Computed values

CsInI2 (P-3m1)
functional: GW (G0W0@PBE)
calculated energy band gap: 3.68 eV